First-principles data

compound  space group  functional  interband ε2 (0.5 eV)  interband ε2 (0.75 eV)  interband ε2 (1 eV)  interband ε2 (1.25 eV)  interband ε2 (1.5 eV)  interband ε2 (2 eV)
Co1 Ir2 Pd1  R-3m, no. 166  r2SCAN  169  117  72  57  45  25
Co1 Se2 Zr6  P-62m, no. 189  r2SCAN  72  52  37  41  33  24
Zr4Os2N  Fd-3m  r2SCAN  61  43  46  33  37  26
Ca3 Ga3 In1  C2/m, no. 12  r2SCAN  37  29  20  24  27  19